{"formula": "Ba₂AuHfTe₅", "sg": "Cmc2₁, orthorhombic", "xc": "r²SCAN+rVV10", "ρλ along the worst axis [×10⁻¹⁶ Ω m²]": 808}